Calculated properties

MnFe$_{11}$Ir$_{4}$ (space group Pm$\bar{3}$m), (001) plane strained biaxially by +0.8% by OFR2 → net spin moment 2.22 Bohr magnetons per atom
Fe$_{13}$Ge$_{3}$ (space group Pm$\bar{3}$m), (001) plane strained biaxially by +1.5% by hybrid DFT (HSE06) → net spin moment 2.23 Bohr magnetons per atom
TaMoFe$_{4}$ (space group P$\bar{3}$m1), (0001) plane strained biaxially by +1.2% by DFT (PBEsol) (remark: doubtful) → net spin moment 0.44 Bohr magnetons per atom
Gd$_{3}$Se$_{2}$F$_{4}$ (space group I4/mmm) by DFT (PBEsol) → net spin moment 2.25 Bohr magnetons per atom
CaFeOS (space group P2$_{1}$), lattice fixed to that of CaFeOSe by hybrid DFT (HSE06) → net spin moment 0.00 Bohr magnetons per atom
Co$_{5}$CuAl$_{4}$ (space group P4/mmm) by DFT (r2SCAN) → net spin moment 0.16 Bohr magnetons per atom
Sc$_{4}$RhCo$_{2}$Hg (space group R$\bar{3}$m), (0001) plane strained biaxially by +1.2% by DFT (r2SCAN) → net spin moment 0.27 Bohr magnetons per atom
Fe$_{7}$Pt (space group P4/mmm) by OFR2 → net spin moment 2.35 Bohr magnetons per atom